PBEsol ΔSCF on r2SCAN+rVV10 geometries gives an O atom (in C12H28HfO4; bonded to C and Hf, and to Si of the surface) of reacted Hf(OiPr)4 (split into C9H21HfO3 (on O) and C3H7O (on Si)) on amorphous SiO2 with 4.1 OH groups/nm² (at a coverage of 0.34/nm²) (remark: its lab check passed, but had no case like this; one small patch, and a learned potential made the glass; the surface is metastable, as it has a lower form; other products may be lower) a binding energy Eb of the oxygen 1s level with respect to the vacuum level of the surface without adsorbates (calibrated to one measured line) of 538.11 eV and an O 1s binding energy shift relative to the substrate peak of -0.06 eV.

r2SCAN ΔSCF on r2SCAN+rVV10 geometries gives an O atom (bonded to H and C; donating an H bond to O) of intact adsorbed HCOOH on fluorinated monoclinic HfO2(001), with 7.6 bridging F per nm² (coverage 0.95 per nm²) (remark: its lab check passed, but had no case like this; one of several forms of this termination; the surface is metastable, as it has a lower form) a binding energy Eb of the oxygen 1s level with respect to the vacuum level of the surface without adsorbates (calibrated to one measured line) of 539.33 eV, an O 1s binding energy shift relative to the substrate peak of 2.89 eV, an initial-state O 1s chemical shift referenced to the substrate signal of 1.26 eV and a screening component of the substrate-referenced oxygen 1s binding-energy shift of 1.63 eV.